- Ge2MoCrSe6, isolated sheet: HSE06 (remark: not the ground state) ionization energy 6.20 eV